{"compound": "hexagonal La2O2S", "space_group": "P-3m1, No. 164", "system": "-0.75% isotropic strain within the (0001) plane", "method": "RPBE", "lowest zone-center optical phonon frequency (negative if imaginary) [cm⁻¹]": 101.9}